First-principles data

Rh(CH2CHCH2)3 adsorbed on Rh(111) with an O precoverage of 10.2 nm⁻², slab area 1.57 × 10⁻¹⁴ cm² per cell by rev-vdW-DF2 (remark: this method missed its lab check on clean surfaces; it may split as it lands) → change in adsorbate binding energy from the clean surface (positive = weakened, negative = strengthened) -0.03 eV
atomic H adsorbed on Ir(111) precovered with 2.5 (MeCp) per nm², 1.61 nm² cell by RPBE//rev-vdW-DF2 (remark: the same calculation in rev-vdW-DF2 missed its lab check on clean surfaces; the clean surface's cell may differ in width) → change in adsorbate binding energy from the clean surface (positive = weakened, negative = strengthened) 0.17 eV
CHOH on Cp-precovered Ru(0001) (1.9 Cp/nm²), slab area 1.59 × 10⁻¹⁴ cm² per cell by RPBE//rev-vdW-DF2 (remark: the same calculation in rev-vdW-DF2 missed its lab check on clean surfaces; an adsorbed state may be short-lived; the clean surface's cell may differ in width) → change in adsorbate binding energy from the clean surface (positive = weakened, negative = strengthened) 0.17 eV
cyclo[C(CH2)CHCHCHCHCH] adsorbed on Mo(110) precovered with 9.1 O per nm², slab area 1.75 × 10⁻¹⁴ cm² per cell by rev-vdW-DF2 (remark: this method missed its lab check on clean surfaces; the clean surface's cell may differ in width) → change in adsorbate binding energy from the clean surface (positive = weakened, negative = strengthened) 1.33 eV
H2 adsorbed on Al/Ni-terminated NiAl(110) precovered with 7.5 Cl per nm², 0.94 nm² cell by r2SCAN+rVV10//rev-vdW-DF2 (remark: the same calculation in rev-vdW-DF2 missed its lab check on clean surfaces; it binds differently on the clean surface) → change in adsorbate binding energy from the clean surface (positive = weakened, negative = strengthened) -0.37 eV
SiH2I2 on Ni/Si-terminated NiSi(111) with 2.6 preadsorbed Si atoms per nm², slab area 1.16 × 10⁻¹⁴ cm² per cell by RPBE//rev-vdW-DF2 (remark: the same calculation in rev-vdW-DF2 missed its lab check on clean surfaces; an adsorbed state may be short-lived; it binds differently on the clean surface) → change in adsorbate binding energy from the clean surface (positive = weakened, negative = strengthened) 0.06 eV
Mo(CO)6* on Si-terminated tetragonal MoSi2(112) with Cl* preadsorbed at 2.4 nm⁻², slab area 1.65 × 10⁻¹⁴ cm² per cell by optB88-vdW//rev-vdW-DF2 (remark: the same calculation in rev-vdW-DF2 missed its lab check on clean surfaces; an adsorbed state may be short-lived; it binds differently on the clean surface) → change in adsorbate binding energy from the clean surface (positive = weakened, negative = strengthened) -0.07 eV